First-principles data

low-density non-crystalline InGaZnO₄ (mass density 5.24 g/cm³), O atom (neighbours Ga at 1.86 Å (which has 4 O), In at 2.19 Å (5 O), In at 2.33 Å (5 O), In at 2.36 Å (5 O)), quenched structure 5, no defects; r2SCAN ΔSCF (remark: not checked against measurements; a learned potential made the glass); core-level O 1s binding-energy shift (relative to its element's mean in the defect-free film): -0.09 eV
the reaction Mo(N(CH3)2)4* + H* → Mo(N(CH3)2)3* + HN(CH3)2* on Mo(110) precovered with 4.6 H per nm², 1.75 nm² cell; RPBE//rev-vdW-DF2; activation barrier from the separately adsorbed reactants: 1.47 eV
β-Si3N4(0001) with 6.0 OH and 6.0 NH per nm², (2,4-dimethylpentadienyl)(ethylcyclopentadienyl)ruthenium adsorbed, 1.50 nm² cell; transition-state theory on optB88-vdW//r2SCAN+rVV10 (remark: not checked against measurements; the slab has a lower form); Arrhenius activation energy of molecular desorption (250 °C): 1.01 eV; log10 of the rate constant of molecular desorption in s⁻¹ (150 °C): 5.9; log10 of the rate constant of molecular desorption in s⁻¹ (250 °C): 8.2; log10 of the rate constant of molecular desorption in s⁻¹ (350 °C): 9.8; log10 of the rate constant of molecular desorption in s⁻¹ (450 °C): 10.9
amorphous phase of In-Ga-Zn-O with 1:1:4 cation stoichiometry, In atom (neighbours O at 2.08, 2.09, 2.13, 2.15 and 2.15 Å; nearest metal Zn at 2.88 Å; 4.83 Å from the defect) at an O vacancy (charge +1; the missing O was bonded to 1 In and 2 Zn; nearest metals Zn at 1.6 Å, Zn at 1.7 Å, Zn at 2.7 Å, In at 3.0 Å and In at 3.1 Å); r2SCAN (remark: a learned potential made the glass; it may ionize in a larger cell; this form is never the stable one in HSE06); net s spin on the atom (in its PAW sphere): 0.002 electrons; net p spin on the atom (in its PAW sphere): 0.001 electrons; net d spin on the atom (in its PAW sphere): 0.000 electrons
monoclinic HfO2 in P21/c, Al on Hf's site next to N on O's site, in its lowest form at each charge; r2SCAN (remark: not checked against measurements); transition level above valence band (+3/+2): 0.73 eV; pressure coefficient of the transition level's height above the valence band (+3/+2): -13 meV/GPa; pressure coefficient of the transition level's depth below the conduction band (+3/+2): 18 meV/GPa
twin boundary in MoP (WC-type, twin plane (11-22)); PBEsol + Landauer transport (remark: the same calculation in r2SCAN missed its lab check on pure metals' clean boundaries); specific resistance: 2.00 fΩ m²; mean electron reflection probability: 58.8 %; Landauer conductance per area: 0.2942 ×10¹⁵ S/m²
low-cristobalite SiO₂ (101) facet terminated by single silanols at 4.9/nm², Cl atom (in Cl3GeH2HfO3; bonded to Hf; accepting an H bond from O; one of 3 alike) of the adsorbed product of the step Ge-O-H* + HfCl4 → Ge-O-HfCl3* + HCl (earlier: GeCl4 binds at O-H and loses Cl as HCl, then H2O replaces the grafted group's Cl with OH, releasing HCl (three times)), adsorbate coverage of 0.61 per nm²; r2SCAN ΔSCF on r2SCAN+rVV10 geometries (remark: not checked against measurements; the product may have lower forms); core-level Cl 2p3/2 binding-energy shift (relative to Cl bonded to Hf in gaseous HfCl4): -1.57 eV; initial-state part of the Cl 2p3/2 shift (relative to Cl bonded to Hf in gaseous HfCl4): -0.84 eV; final-state (screening) part of the Cl 2p3/2 shift (relative to Cl bonded to Hf in gaseous HfCl4): -0.73 eV
the gas-phase reaction GeCl3(SMe) → GeCl3 + SMe; a collision-limit estimate on CCSD(T)//PBE0-D3(BJ) (remark: not checked against measurements); log10 of an upper bound on the high-pressure rate constant in s⁻¹ (200 °C): -14.7; log10 of an upper bound on the high-pressure rate constant in s⁻¹ (300 °C): -8.9; log10 of an upper bound on the high-pressure rate constant in s⁻¹ (400 °C): -4.8
amorphous In-Ga-Zn oxide (In:Ga:Zn = 2:3:1), Ga atom (bonded to 5 O at 1.88 to 2.11 Å), defect-free, quenched sample 1; r2SCAN (remark: such values missed their lab check; a learned potential made the glass); quadrupole coupling C_Q of ⁷¹Ga: -9.3 MHz; field-gradient asymmetry η: 0.83
amorphous In-Ga mixed oxide with a molar In-to-Ga ratio of 3:1, Ga atom (bonded to 4 O at 1.86 to 1.97 Å), quenched structure 2, no defects; HSE06 on r2SCAN geometries (remark: such values missed their lab check; a learned potential made the glass; the sign means little, as η is near 1); quadrupole coupling C_Q of ⁷¹Ga: 30.9 MHz
Si2N2O in Cmc21, vacancy of N, net spin 1 μB at charge 0 and 0 μB at charge -1; HSE06 (remark: the same atoms are lower as another defect; such energies were too low in their lab check); vertical emission energy if radiative (electron capture at charge 0): 1.73 eV; vertical photoionization energy (electron release from charge -1): 4.23 eV; vertical emission energy if radiative (hole capture at charge -1): 2.37 eV; vertical photoionization energy (hole release from charge 0): 4.87 eV
In dangling bond with two P and one O back bonds near the interface between Al₂O₃ and In-terminated InP(001), 0.4 Å into the InP from interface 2, the lower cation-terminated (001) face of InP against Al2O3, total charge 0, reaction: In• + H2O → In-OH + H; RPBE (remark: one path at one site in one model; the released atom ends up bonded, not free; the products have a lower arrangement; not checked against measurements); energy of the final state relative to the neutral dangling bond alone and H2O in the gas: 1.23 eV